Simulation summary

Calculations on neutral V_{Pt} (site 4 of 4) in NbPt₉Zn₂ (P4/mmm, tetragonal) (24-atom supercell, referenced to the pure elements) with PET-OMat-S (machine-learned potential) yield a formation energy E_f of 1.57 eV.